First-principles data

r2SCAN with independent particles and HSE06's gap predicts that tetragonal MgO4Tl2 (space group P4122, no. 91) (gap: HSE06, wavelength: 808, thickness: 500) has a spread in the absorption edge across light polarizations of 0.02 eV, an abs. coeff. (808 nm) of 0.53 per μm, a theoretical maximum solar cell efficiency for a film 500 nm thick of 22.2 % and an independent-particle electronic dielectric constant of 5.52.
r2SCAN with independent particles and HSE06's gap gives tetragonal BaHfN2 (space group P4/nmm, no. 129) (gap: HSE06, wavelength: 450, thickness: 500) a spread in the absorption edge across light polarizations of 0.49 eV, an abs. coeff. (450 nm) of 5.91 per μm, a theoretical maximum solar cell efficiency for a film 500 nm thick of 15.3 % and an independent-particle electronic dielectric constant of 6.19.
r2SCAN+U with independent particles and r2SCAN+U's gap gives triclinic FeNa2NiO4 (space group P-1, no. 2) (gap: own, wavelength: 589, thickness: 500) a spread in the absorption edge across light polarizations of 0.23 eV, an abs. coeff. (589 nm) of 12.84 per μm, a theoretical maximum solar cell efficiency for a film 500 nm thick of 21.6 % and an independent-particle electronic dielectric constant of 5.81.
r2SCAN with independent particles and HSE06's gap predicts that rhombohedral AlGaGe2Te2 (space group R3m, no. 160) (gap: HSE06, wavelength: 808, thickness: 500) has a spread in the absorption edge across light polarizations of 0.31 eV, an abs. coeff. (808 nm) of 0.25 per μm, a theoretical maximum solar cell efficiency for a film 500 nm thick of 20.4 % and an independent-particle electronic dielectric constant of 9.37.